Computed values

Within r2SCAN+rVV10, ZrHf2SSe5 in P3m1 (-1.5% uniaxial strain along [11-20]) is found to have a strain energy of 2.175 meV per atom and a uniaxial tensile stress (negative in compression) of -1.886 GPa.

Within TM, ZrSnO4 in I-4m2 (+2.4% biaxial strain in the (001) plane, other dimensions held) is found to have a strain energy of 17.48 meV per atom and a mean in-plane stress σ$_{∥}$ (positive = tensile) of 8.254 GPa.

Within SCAN+rVV10, KPtO$_{6}$I in P312 ((11-20)-plane biaxial strain: +1.5%) is found to have a strain energy of 1.555 meV per atom and a mean in-plane stress σ$_{∥}$ (positive = tensile) of 1.490 GPa.

Within WC, Y$_{2}$SSe$_{2}$ in Immm ((100)-plane biaxial strain: +1.5%) is found to have a strain energy of 4.043 meV per atom and a mean in-plane stress σ$_{∥}$ (positive = tensile) of 1.739 GPa.

KLi$_{2}$F$_{3}$ in Immm ((010)-plane biaxial strain: -0.8%) was studied in DFT-r2SCAN, where its strain energy equals 0.436 meV per atom and its mean in-plane stress σ$_{∥}$ (positive = tensile) equals -0.778 GPa.

Si$_{3}$Ge$_{2}$Sn in I-4m2 (-2.4% uniaxial strain parallel to [001]) was studied in DFT (LDA), where its strain energy equals 3.773 meV per atom and its uniaxial tensile stress (negative in compression) equals -2.087 GPa.

Sr2PdCu in R3m (-1% biaxial strain in the (11-20) plane) was studied in CHGNet 0.3.0 (machine-learned potential), where its strain energy equals 0.562 meV per atom and its mean in-plane stress σ$_{∥}$ (positive = tensile) equals -0.280 GPa.

Within DFT (LDA), Cu3AgCl4 in I-42m (+1.6% biaxial strain in the (001) plane) is found to have a strain energy of 0.742 meV per atom and a mean in-plane stress σ$_{∥}$ (positive = tensile) of 0.387 GPa.